Calculated properties

Sn₃Zr₂Se₁₀ (space group C2/m) | PET-OMat-S+D3(BJ) (machine-learned potential) | bulk modulus: 35 GPa